Calculated properties

Y2MgAg (space group Fm-3m) was studied in DFT-r2SCAN, where its mean Bader charge (Y) equals 1.34 e, its mean Bader charge (Mg) equals -0.50 e and its mean Bader charge (Ag) equals -2.18 e.

Within r2SCAN+rVV10, CsBa2YCl8 (space group P2/m) is found to have a mean Bader charge (Cs) of 0.86 e, a mean Bader charge (Ba) of 1.64 e, a mean Bader charge (Y) of 2.21 e and a mean Bader charge (Cl) of -0.79 e.

trigonal CsScGeBr6 (space group P312) was studied in r2SCAN+rVV10, where its mean Bader charge (Cs) equals 0.88 e, its mean Bader charge (Sc) equals 1.92 e, its mean Bader charge (Ge) equals 1.04 e and its mean Bader charge (Br) equals -0.64 e.

monoclinic Pt(HF2)F4 (space group C2/m) was studied in r2SCAN+rVV10, where its mean Bader charge (Pt) equals 2.31 e, its mean Bader charge (H) equals 0.75 e and its mean Bader charge (F) equals -0.51 e.

CaH2Cl6 (space group C2/c) was studied in r2SCAN+rVV10, where its mean Bader charge (Ca) equals 1.61 e, its mean Bader charge (H) equals 0.39 e and its mean Bader charge (Cl) equals -0.40 e.

Within DFT-r2SCAN, hexagonal YCu2 (space group P6/mmm) is found to have a mean Bader charge (Y) of 1.68 e and a mean Bader charge (Cu) of -0.84 e.

Na10Se4S (space group I4/m) was studied in r2SCAN+rVV10, where its mean Bader charge (Na) equals 0.83 e, its mean Bader charge (Se) equals -1.65 e and its mean Bader charge (S) equals -1.67 e.

Sr2BiNbO6 (space group Pn-3) was studied in DFT-r2SCAN, where its mean Bader charge (Sr) equals 1.65 e, its mean Bader charge (Bi) equals 1.93 e, its mean Bader charge (Nb) equals 2.85 e and its mean Bader charge (O) equals -1.35 e.

rhombohedral LaMg2Zn2Ga2 (space group R-3m) was studied in DFT-r2SCAN, where its mean Bader charge (La) equals 1.41 e, its mean Bader charge (Mg) equals 1.44 e, its mean Bader charge (Zn) equals -0.59 e and its mean Bader charge (Ga) equals -1.56 e.

Within DFT-r2SCAN, orthorhombic Sc3Au2In2 (space group Cmmm) is found to have a mean Bader charge (Sc) of 1.47 e, a mean Bader charge (Au) of -1.20 e and a mean Bader charge (In) of -0.99 e.

monoclinic Ca5Si4 (space group C2/m) was studied in DFT-r2SCAN, where its mean Bader charge (Ca) equals 1.32 e and its mean Bader charge (Si) equals -1.64 e.

cubic CaPtBi (space group F-43m) was studied in r2SCAN+rVV10, where its mean Bader charge (Ca) equals 1.39 e, its mean Bader charge (Pt) equals -1.33 e and its mean Bader charge (Bi) equals -0.06 e.